formula & space group & system & experiment & method & remark & result \\
\hline
Ag₃TaSeTe₃ & R3m & - & - & DFT (PBEsol) & - & ΔEf -0.13 eV atom⁻¹ \\
MgLa₂FeO₆ & C2/m & - & - & r2SCAN meta-GGA & doubtful & net spin moment 0.20 μB per atom \\
rock-salt YN & Fm-3m & +2% uniaxial strain along [001], other dimensions held & unstrained YN (Fm-3m): band gap 1.5 eV & HLE17 & - & theoretical VBM–CBM gap 0.74 eV \\
V₇Rh & I4/mmm & biaxially strained by -3% in the (001) plane, cell otherwise fixed & - & MACE-MPA-0 (machine-learned potential) & - & E(ε) − E(0) 37.82 meV/atom; ⟨σ∥⟩ (tension positive) -16.01 GPa \\
BiNS₂Cl₆ & Immm & - & - & HSE06+D3 & - & cell volume per atom 28.1 Å³ per atom \\
Pt₃Ni₃GeSi₂ & I4̄m2 & external pressure of 6 GPa & - & r2SCAN meta-GGA & - & cell volume per atom 13.9 Å³ per atom \\
Zr₂GeC MAX phase & - & - & - & DFT-LDA & doubtful: it includes the strain energy of another functional's geometry & ΔEf -0.91 eV atom⁻¹ \\
HfSe & Cmcm & - & - & DFT (PBEsol) & - & density of states N(E) averaged over approximately EF ± 0.4 eV 0.310 states/eV per atom \\
CdTeMoO6 & P-421m & +3% uniaxial strain along [110], other dimensions held & - & r2SCAN+rVV10 & - & mean nearest-neighbour distance 1.864 Å; min. Mo–1NN distance 1.712 Å; first-shell Mo bond distance (max.) 1.883 Å \\
Pd₃Cu₂In₂ & R3̄m & (0001) in-plane biaxial strain of +1% & - & SevenNet-0 (machine-learned potential) & - & E(ε) − E(0) 2.282 meV/atom; ⟨σ∥⟩ (tension positive) 2.204 GPa \\
Cs2NaMnH6 & P-3m1 & +3% biaxial strain in the (0001) plane & - & DFT (PBEsol) & - & cell volume per atom 19.7 Å³ per atom \\
CoNi₂Ga & P4/mmm & - & - & r2SCAN meta-GGA & - & a 3.609 Å; c-axis length 3.478 Å; density ρ 9.017 g/cm³; mean nearest-neighbour distance 2.506 Å; min. Co–1NN distance 2.506 Å; first-shell Co bond distance (max.) 2.552 Å \\